Calculated properties

InNi₄Ca₂As₃ (P4̄m2); r2SCAN meta-GGA; bulk modulus: 104 GPa
InCu₂Sc₃ (P4/mmm); r2SCAN meta-GGA; bulk modulus: 87 GPa
MgZn₂Br₆·6H₂O (Immm); r²SCAN+rVV10; bulk modulus: 18 GPa
Au₄Sb (I4/m); r2SCAN meta-GGA; bulk modulus: 123 GPa
HfBaF₆ (Cmme); r2SCAN meta-GGA; bulk modulus: 68 GPa
AgCu₄Yb (F4̄3m); r2SCAN meta-GGA; bulk modulus: 110 GPa
kieserite-type NiSeO₄·H₂O; r²SCAN+U; bulk modulus: 60 GPa
La₆CSe₃S₂ (C2/m); r²SCAN+rVV10; bulk modulus: 81 GPa
Ca₃GeN₃ (R3̄); r2SCAN meta-GGA; bulk modulus: 82 GPa
ordered Ba₀.₅Sr₀.₅SeO₃ (R3̄); r2SCAN meta-GGA; bulk modulus: 49 GPa
CsAlF₄·2H₂O (C2/c); r2SCAN meta-GGA; bulk modulus: 33 GPa
Y2RhCu2 (C2/m); r2SCAN meta-GGA; bulk modulus: 86 GPa
SnNi₉V₂ (P4/mmm); r2SCAN meta-GGA; bulk modulus: 213 GPa
AgGe2AsS6 (C2/c); r2SCAN meta-GGA; bulk modulus: 33 GPa
AlTiIr₂ (I4/mmm); r2SCAN meta-GGA; bulk modulus: 251 GPa
NiSmAs (P6̄m2); r2SCAN meta-GGA; bulk modulus: 114 GPa
wulfenite (MoPbO₄) (I4₁/a); r2SCAN meta-GGA; bulk modulus: 76 GPa [experiment: bulk modulus = 71 GPa]
Mn3Cr2O8 (C2/m); r²SCAN+U; bulk modulus: 137 GPa
NiCoAs₂ (P3̄m1); r2SCAN meta-GGA; bulk modulus: 152 GPa
Ru₃Se₈ (R3̄); r2SCAN meta-GGA; bulk modulus: 87 GPa
Y2O2(O2) (C2/m); r2SCAN meta-GGA; bulk modulus: 149 GPa
Al₁₆Ir₇Nb₆ (Fm3̄m); r2SCAN meta-GGA; bulk modulus: 189 GPa
ordered PdGe₀.₇₅Si₀.₂₅ (Pm); r2SCAN meta-GGA; bulk modulus: 142 GPa
Ga₃IrY₄ (Pmm2); r2SCAN meta-GGA; bulk modulus: 79 GPa